| compound | space group | system | method | remark | result |
|---|---|---|---|---|---|
| Ru | P63/mmc | free-standing 0.61 nm diameter [10-10] nanowire, 10 atoms per repeat | r2SCAN | this method missed its lab check on elements' work functions; magnetic here, unlike the bulk, perhaps spuriously | WF 4.26 eV |
| N/δ-Ni2Si(100), Ni-terminated, axes b < a < c | - | 1.05 nm² cell | rev-vdW-DF2 | - | work function for an areal density of 1.0 adsorbates per nm² 5.05 eV; mean Bader charge per adsorbate at 1.0 per nm² -1.41 e; work function for an areal density of 3.8 adsorbates per nm² 5.32 eV; mean Bader charge per adsorbate at 3.8 per nm² -1.43 e |
| Pd(110) substrate with a pseudomorphic Rh coating | - | 2 monolayers | r²SCAN+rVV10 | the slab's magnetism may be an artefact | work function (WF) 4.69 eV; min. distance, first deposited layer to substrate palladium atoms 2.80 Å; Bader charge q per atom, first atomic layer 0.03 e; layer-resolved Hirshfeld spin moment per atom of the top layer, absolute value 1.29 Bohr magnetons; E_d − E_F of the surface layer -1.76 eV |
| tetragonal NbP | I4_1md | unsupported (100) film with a thickness of 0.67 nm, made, 4 atomic layers | r2SCAN | this method missed its lab check on elements' work functions | WF 4.75 eV |
| adsorbed layer of CH3C on Al-terminated Al3Ta(110) | - | 1.4 nm² cell | rev-vdW-DF2 | the surface itself rearranges; at best metastable in rev-vdW-DF2 | work function for an areal density of 10.0 adsorbates per nm² 3.48 eV |
| cubic Ir | Fm-3m | unsupported (110) film with a thickness of 3 nm, made, 22 atomic layers | PBEsol on rescaled r²SCAN geometries | this method missed its lab check on elements' work functions | WF 5.04 eV |
| surface-bound NO on the mixed Co/Si-terminated (110) plane of CoSi2 | - | 1.21 nm² cell | rev-vdW-DF2 | the surface itself rearranges | work function for an areal density of 10.7 adsorbates per nm² 5.92 eV; mean Bader charge per adsorbate at 10.7 per nm² -0.86 e; work function for an areal density of 11.5 adsorbates per nm² 5.90 eV; mean Bader charge per adsorbate at 11.5 per nm² -0.85 e |
| (100) facet of CoSi, Co/Si-terminated, with adsorbed Co atoms | - | 1.17 nm² cell | rev-vdW-DF2 | - | work function for an areal density of 0.9 adsorbates per nm² 4.65 eV; mean Bader charge per adsorbate at 0.9 per nm² -0.26 e; work function for an areal density of 20.5 adsorbates per nm² 5.01 eV; mean Bader charge per adsorbate at 20.5 per nm² -0.06 e; work function for an areal density of 23.0 adsorbates per nm² 5.00 eV; mean Bader charge per adsorbate at 23.0 per nm² -0.05 e |
| pseudomorphic tungsten on a single layer of MoS2 | - | 2 monolayers | r²SCAN+rVV10 | - | work function (WF) 4.06 eV; min. distance, first deposited layer to substrate sulfur atoms 2.52 Å; Bader charge q per atom, first atomic layer 0.24 e; layer-resolved Hirshfeld spin moment per atom of the top layer, absolute value 0.00 Bohr magnetons; E_d − E_F of the surface layer 0.27 eV |
| RuAl | Pm-3m | free-standing 2.95 nm thick (110) film, 14 atomic layers | RPBE on rescaled r²SCAN geometries | this method missed its lab check on elements' work functions | WF 4.59 eV |
| pseudomorphic Ir on Mo(110) | - | 1 monolayer | r²SCAN+rVV10 | - | work function (WF) 4.75 eV; min. distance, first deposited layer to substrate molybdenum atoms 2.61 Å; Bader charge q per atom, first atomic layer -0.46 e; layer-resolved Hirshfeld spin moment per atom of the top layer, absolute value 0.00 Bohr magnetons; E_d − E_F of the surface layer -2.13 eV |
| Cl-covered Cu(110) at a coverage of 11.2 Cl atoms/nm², starting from the clean surface | - | 0.72 nm² cell | r²SCAN+rVV10 | a rebuilt layer, which a real surface needn't reach; this method missed its lab check on level shifts | work function (WF) 6.08 eV; work function change upon surface modification 1.54 eV |
| bare Rh(100) | - | 1.15 nm² cell | r²SCAN+rVV10 | its electronic state is in doubt | work function (WF) 5.20 eV |
| pseudomorphic Rh on bare TaC(100) | - | 1 monolayer | r²SCAN+rVV10 | - | work function (WF) 3.90 eV; min. distance, first deposited layer to substrate carbon atoms 1.92 Å; Bader charge q per atom, first atomic layer -0.32 e; layer-resolved Hirshfeld spin moment per atom of the top layer, absolute value 0.00 Bohr magnetons; E_d − E_F of the surface layer -1.78 eV |
| initially bare Ni(100), after adsorbing 4.2 H per nm² | - | 0.96 nm² cell | RPBE//r²SCAN+rVV10 | a rebuilt layer, which a real surface needn't reach; its electronic state is in doubt; r2SCAN+rVV10 missed its lab check on level shifts | work function (WF) 4.77 eV; work function change upon surface modification 0.00 eV |
| H-covered Mo(111) surface (atomic H adlayer) | - | 1.2 nm² cell | rev-vdW-DF2 | - | work function for an areal density of 17.5 adsorbates per nm² 4.57 eV; mean Bader charge per adsorbate at 17.5 per nm² -0.38 e |
| TaAs | I41md | free-standing 0.8 nm diameter [100] nanowire, 10 atoms per repeat, as Ta5As5 | r2SCAN | this method missed its lab check on elements' work functions | WF 4.05 eV |
| tetragonal NbAs | I4_1md | unsupported (100) film with a thickness of 0.52 nm, made, 3 atomic layers | RPBE on rescaled r²SCAN geometries | this method missed its lab check on elements' work functions | WF 4.34 eV |
| Br/Mo3Si(110) adlayer system with atomic Br on the Si termination | - | 1.35 nm² cell | rev-vdW-DF2 | - | work function for an areal density of 0.7 adsorbates per nm² 4.84 eV; mean Bader charge per adsorbate at 0.7 per nm² -0.53 e; work function for an areal density of 3.0 adsorbates per nm² 5.08 eV; mean Bader charge per adsorbate at 3.0 per nm² -0.53 e; work function for an areal density of 4.4 adsorbates per nm² 5.08 eV; mean Bader charge per adsorbate at 4.4 per nm² -0.51 e |
| one Sr atom on defect-free freestanding single-layer 1T-TiS2 | - | where it lands, in a periodic sheet of 48 atoms | r²SCAN+rVV10 | - | work function on the adatom side of the sheet 3.92 eV |
| cubic CoAl | Pm-3m | unsupported nanowire of diameter 0.64 nm with its axis along [111], made, 14 atoms per repeat, as Al7Co7 | RPBE on rescaled PBEsol geometries | this method missed its lab check on elements' work functions | WF 4.32 eV |
| Ir(110) substrate with a pseudomorphic Au coating | - | 3 monolayers | r²SCAN+rVV10 | - | work function (WF) 5.15 eV; min. distance, first deposited layer to substrate iridium atoms 2.83 Å; Bader charge q per atom, first atomic layer -0.06 e; layer-resolved Hirshfeld spin moment per atom of the top layer, absolute value 0.00 Bohr magnetons; E_d − E_F of the surface layer -3.47 eV |
| an adlayer of CH3O on Ru/Si-terminated CsCl-type RuSi(110) | - | 0.97 nm² cell | rev-vdW-DF2 | the surface itself rearranges; at best metastable in rev-vdW-DF2; may be far too high, as forms that rebuild the surface were set aside | work function for an areal density of 10.3 adsorbates per nm² 3.12 eV; mean Bader charge per adsorbate at 10.3 per nm² -0.79 e; work function for an areal density of 11.3 adsorbates per nm² 2.72 eV; mean Bader charge per adsorbate at 11.3 per nm² -0.79 e; work function for an areal density of 12.3 adsorbates per nm² 2.93 eV; mean Bader charge per adsorbate at 12.3 per nm² -0.76 e |
| layer of adsorbed CH3 on Mo/Si-terminated tetragonal MoSi2(110) | - | 1.25 nm² cell | rev-vdW-DF2 | the surface itself rearranges; a forced packing, past saturation | work function for an areal density of 11.2 adsorbates per nm² 3.96 eV; mean Bader charge per adsorbate at 11.2 per nm² -0.55 e; work function for an areal density of 12.0 adsorbates per nm² 4.01 eV; mean Bader charge per adsorbate at 12.0 per nm² -0.53 e |